Computed values

bare Co(0001), surface Co atom (bonded to 9 Co, and to F of the adsorbate; 0.1 Å above the adsorbate-free surface's top heavy atom; one of 4 alike) beside reacted F2 (split into 2 × F (on Co)), coverage 1.19 per nm² | r²SCAN+rVV10 (remark: other products may be lower) | minimum Co–Co bond length: 2.39 Å | longest Co–Co bond length: 2.60 Å | Co–F(ads) bond length: 2.01 Å